| formula | symmetry | system | measured | functional | remark | result |
|---|---|---|---|---|---|---|
| Hf3TiP4 | P3m1 | - | - | BEEF-vdW | - | E_form -1.24 eV per atom |
| La2Mg | I4/mmm | at a pressure of 4.5 GPa | - | r²SCAN | - | calculated energy gap 0.00 eV |
| C8H18As2O4 | C2/m | - | - | rVV10 | - | average volume per atom 10.5 Å³ per atom |
| LaZnIn | P63mc | - | - | GGA-PBEsol | - | average volume per atom 24.7 Å³ per atom |
| Na2NbVS4 | P-6m2 | - | - | GGA-PBEsol | doubtful: the result may have an error that comes from the set-up or the analysis | electron effective mass m* 0.85 m_0 |
| HfLaNO2 | Imma | at a pressure of 2.5 GPa | - | GGA-PBEsol | doubtful | reciprocal of the direction-averaged inverse hole effective mass 0.491 m_0 |
| ordered Rb0.75K0.25InSbH | R3m | - | - | r²SCAN | doubtful | reciprocal of the direction-averaged inverse hole effective mass 0.158 m_0 |
| MoS8TiW2 | P3m1 | - | - | r2SCAN+rVV10 | - | unit-cell parameter a 3.209 Å; lattice parameter c 24.70 Å; ρ 5.792 g/cm^3; nearest-neighbor distance averaged over all atoms 2.411 Å; shortest bond length from W to its first coordination sphere 2.415 Å; longest center-to-vertex distance in the W coordination polyhedron 2.416 Å |
| Ru3AlCo3 | R3m | -3.6% uniaxial strain along [0001], other dimensions held | - | r²SCAN | not the ground state | net spin moment 1.11 μB per atom |
| OSc2Zn | R-3m | - | - | GGA-PBEsol | - | Debye temperature from elastic constants 485.0 K |
| C8Si7V | P3m1 | - | - | r²SCAN | - | average volume per atom 10.5 Å³ per atom |
| As3Ga2K2 | P2_1/c | uniaxially strained by +0.75% along [100] | - | HSE | - | longest center-to-vertex distance in the K coordination polyhedron 3.708 Å; avg. transverse strain ε_T -0.143 % |
| ordered Ca3Mo0.5W0.5O6 | R-3 | uniaxially strained by +1% along [11-20] | - | r²SCAN | - | E_strain 0.620 meV per atom; uniaxial normal stress (compression negative) 1.499 GPa |
| α-PbO2-type tin(IV) oxide | Pbcn | - | SnO2 (P42/mnm): refractive index 1.997 (at 589 nm) | HSE | - | strong-absorption onset (α = 10 μm⁻¹) 5.143 eV; reflectance (589 nm) 9.734 %; real refractive index (589 nm) 1.907; k at 589 nm 0.000; real refractive index (193 nm) 2.141; k at 193 nm 0.307 |
| GeO6PbSe | P312 | uniaxially strained by -0.75% along [0001] | - | r²SCAN | - | average volume per atom 12.8 Å³ per atom |
| MgCdSe2 | P-4m2 | on the lattice of MgCdS2 | - | GGA-PBEsol | - | reciprocal of the direction-averaged inverse hole effective mass 0.367 m_0 |